TiPtCoCu [No. 11]; PET-OMat-S (machine-learned potential) (remark: doubtful: the cell and its end members may not have kept one structure); energy of mixing from TiPtCu2 and TiPtCo2 in the P21/m structure 21.60 meV/atom